Computed values

With r2SCAN, we obtain for ordered Sn0.125Ge0.875 [#121] a unit-cell parameter a of 5.793 Å, a lattice constant c of 11.57 Å, a calculated density of 5.366 g/cm³ and a mean NN distance of 2.482 Å.
Calculations on AgAu3Al4 [I4mm] with PBEsol (remark: doubtful: the cell and its end members may not have kept one structure) yield a mixing energy relative to AuAl and AgAl in the P4/nmm structure of 6.044 meV per atom.
Calculations on Cd2CaGeSi [#107] (on the lattice of CaAg2GeSi) with LDA yield a DOS near E_F (about ±0.2 eV) of 0.385 states/eV per atom.
With PBEsol, we obtain for TaNbMoRh [F-43m] a cell volume per atom of 15.9 Å³/atom.
Calculations on V2CAsP [P2/m] with r2SCAN+D3(BJ) yield a cell volume per atom of 12.1 Å³/atom.
Calculations on ordered CdS0.25Se0.5Te0.25 [#160] (+2% biaxial strain in the (10-10) plane) with r2SCAN yield a cell volume per atom of 30.0 Å³/atom.
With PET-OMAD-S (machine-learned potential), we obtain for MoV2B6 [P6/mmm] a lowest zone-center optical phonon frequency (negative if imaginary) of 181.1 cm^-1.
With HSE06, we obtain for GaNiFeMn [#216] (at 10 GPa) a computed energy gap of 0.00 eV.